Simulation summary

Within r2SCAN, tetragonal WCr₂PtN (P4/mmm, tetragonal) is found to have a density of states within about 0.4 eV of the Fermi level of 0.700 states/eV per atom and a largest spin moment on one atom of 2.251 μB. A neutral O vacancy (next to 2 Al, 1 V and 1 Zn) in ZnVAlO4 (Imma) (28-atom cell) was studied in HSE06, where its density of states within about 0.4 eV of the Fermi level equals 0.000 states/eV per atom, its net spin moment of the cell equals 8 μB and its largest spin moment on one atom equals 1.665 μB. Neutral Nb on the Mo site in orthorhombic Ta₆NbMo (Cmmm, orthorhombic) (32-atom cell) was studied in r2SCAN, where its density of states within about 0.4 eV of the Fermi level equals 1.216 states/eV per atom. P at the Te position (7-fold site) in orthorhombic Sc₇Si₂Te₂ (Imm2, orthorhombic) (1 in 6) was studied in HSE06, where its density of states within about 0.4 eV of the Fermi level equals 0.609 states/eV per atom. Within HSEsol, Br at the S position (site 5 of 5) in monoclinic Sn₄S₅SeTe₂ (Pm, monoclinic) (1 in 10) is found to have a density of states within about 0.4 eV of the Fermi level of 0.190 states/eV per atom. Au at the Ni position in tetragonal VNi (P4/nmm, tetragonal) (1 in 16) was studied in LDA, where its density of states within about 0.4 eV of the Fermi level equals 0.986 states/eV per atom. Neutral Mo on the Al site in cubic WMo₂Al (Fm3̄m, cubic) (32-atom cell) was studied in r2SCAN, where its density of states within about 0.4 eV of the Fermi level equals 0.827 states/eV per atom. Within LDA, substitutional Be in fcc Co (1 in 27) is found to have a density of states within about 0.4 eV of the Fermi level of 1.284 states/eV per atom, a spin polarisation near the Fermi level of -42.35 %, a net spin moment of the cell of 40.01 μB and a largest spin moment on one atom of 1.547 μB. Mo substituting for Ta in L12 TaRh3 (Pm-3m) (1 in 8) was studied in r2SCAN, where its density of states within about 0.4 eV of the Fermi level equals 0.571 states/eV per atom. Ga at the Zn position in tetragonal Y₂CuZnAs₂O₂ (P4̄m2, tetragonal) (1 in 4) was studied in HSE06, where its density of states within about 0.4 eV of the Fermi level equals 0.139 states/eV per atom. monoclinic Ti₅VC₃N₃ (Pm, monoclinic) was studied in LDA, where its density of states within about 0.4 eV of the Fermi level equals 0.382 states/eV per atom. triclinic Sb₆SeS₅ (P1, triclinic) was studied in HSE06+D3(BJ) (remark: doubtful), where its density of states within about 0.4 eV of the Fermi level equals 0.066 states/eV per atom. Al at the Zn position in cubic ZnInSn (F4̄3m, cubic) (1 in 8) was studied in r2SCAN+SOC, where its density of states within about 0.4 eV of the Fermi level equals 0.428 states/eV per atom. Neutral Ni on the Ga site in orthorhombic La₂Ni₂Ga (Cmmm, orthorhombic) (30-atom cell) was studied in r2SCAN+rVV10, where its density of states within about 0.4 eV of the Fermi level equals 0.739 states/eV per atom. O at the N position in trigonal Y₉In₃N₂ (P3̄m1, trigonal) (1 in 4) was studied in PBEsol, where its density of states within about 0.4 eV of the Fermi level equals 0.694 states/eV per atom. Within PBEsol, orthorhombic HfNbZr₂Ti₄As₄ (Amm2, orthorhombic) is found to have a density of states within about 0.4 eV of the Fermi level of 0.627 states/eV per atom, a shear modulus (Hill average) of 72.62 GPa, a Young's modulus (Hill average) of 188.7 GPa, a highest zone-centre vibration of the computed cell of 364.4 cm⁻¹, an energy of mixing from HfZrTi2As2 and NbZrTi2As2 in the Cmcm structure of -2.191 meV/atom and a Poisson's ratio (Hill average) of 0.299. Within optB88-vdW, Lu at the Sc position (site 1 of 3) in monoclinic Sc₅SiS₅ (C2/m, monoclinic) (1 in 20) is found to have a density of states within about 0.4 eV of the Fermi level of 0.232 states/eV per atom. Ge at the Si position (5-fold site) in tetragonal SrNiSi₃ (I4mm, tetragonal) (1 in 27) was studied in PBEsol, where its density of states within about 0.4 eV of the Fermi level equals 0.317 states/eV per atom. tetragonal Pt₃Al (I4/mcm, tetragonal) was studied in r2SCAN, where its density of states within about 0.4 eV of the Fermi level equals 0.477 states/eV per atom. trigonal Ba₃MgZn₅Sb₆ (P31m, trigonal) was studied in PBEsol, where its density of states within about 0.4 eV of the Fermi level equals 0.070 states/eV per atom and its energy of mixing from BaZn2Sb2 and BaMg2Sb2 in the P-3m1 structure equals 6.053 meV/atom. P substituting for As (4-fold site) in La2MnIr4As3 (P-4m2) (1 in 9) was studied in r2SCAN (remark: not the ground state), where its density of states within about 0.4 eV of the Fermi level equals 0.458 states/eV per atom, its spin polarisation near the Fermi level equals -16.07 %, its net spin moment of the cell equals 11.82 μB and its largest spin moment on one atom equals 3.767 μB. Cu at the Pd position in tetragonal VPd₂Ag (P4/mmm, tetragonal) (1 in 16) was studied in PBEsol, where its density of states within about 0.4 eV of the Fermi level equals 0.834 states/eV per atom. Within HSE06, Ta at the Hf position (site 1 of 2) in monoclinic Hf₂TiNbSi₈ (Pm, monoclinic) (1 in 4) is found to have a density of states within about 0.4 eV of the Fermi level of 0.301 states/eV per atom. Within r2SCAN, rhombohedral Pd₃Se₄ (R3̄m, rhombohedral) is found to have a density of states within about 0.4 eV of the Fermi level of 0.378 states/eV per atom. MgIn2VO6 (R3) was studied in LDA, where its density of states within about 0.4 eV of the Fermi level equals 0.354 states/eV per atom, its spin polarisation near the Fermi level equals 95.50 % and its largest spin moment on one atom equals 0.914 μB. Sn at the Sb position (site 1 of 3) in tetragonal Ba₂AgZn₃Sb₄ (P4̄m2, tetragonal) (25% Sn) was studied in r2SCAN, where its density of states within about 0.4 eV of the Fermi level equals 0.210 states/eV per atom. Neutral Pd on the Au site (12-fold site) in monoclinic La₂Pd₂Au₃ (C2/m, monoclinic) (28-atom cell) was studied in r2SCAN, where its density of states within about 0.4 eV of the Fermi level equals 0.445 states/eV per atom. Within r2SCAN, tetragonal CrMn₂Si (P4/mmm, tetragonal) is found to have a density of states within about 0.4 eV of the Fermi level of 0.636 states/eV per atom. Within r2SCAN, a neutral Fe vacancy defect in tetragonal Hf₂FeIr₂CuGa₂ (P4̄m2, tetragonal) (32-atom cell) is found to have a density of states within about 0.4 eV of the Fermi level of 0.474 states/eV per atom, a spin polarisation near the Fermi level of -2.11 %, a net spin moment of the cell of 3.596 μB and a largest spin moment on one atom of 2.214 μB. Within OFR2, Sc at the Hf position (site 2 of 3) in trigonal Hf₃Ta₂NbC₆ (P3m1, trigonal) (1 in 9) is found to have a density of states within about 0.4 eV of the Fermi level of 0.253 states/eV per atom. MnNi3Zn2 (P-3m1) was studied in r2SCAN, where its density of states within about 0.4 eV of the Fermi level equals 0.402 states/eV per atom, its spin polarisation near the Fermi level equals -12.31 % and its largest spin moment on one atom equals 3.674 μB. Cd at the Mg position (12-fold site) in hexagonal Mg₆ZnIn₂ (P6̄2m, hexagonal) (1 in 18) was studied in r2SCAN+SOC, where its density of states within about 0.4 eV of the Fermi level equals 0.364 states/eV per atom.